First-principles data

Crystal  Space group  Method  Remark  HfTaSe4–ZrTaSe4 mixing energy (P-3m1 endmembers as reference) [meV/atom]
monoclinic HfZrTa2Se8  C2/m, #12  HSE06+D3(BJ)  doubtful: it includes the strain energy of another functional's geometry  0.070